1. orthorhombic La4Cu3Ge (Pmm2), (001) in-plane biaxial strain of +0.8%: HISS theoretical energy band gap 0.00 eV
2. monoclinic ScGaIn2S6 (Pm), constrained to the ScGaBi2S6 lattice: DFT-PBEsol theoretical energy band gap 1.51 eV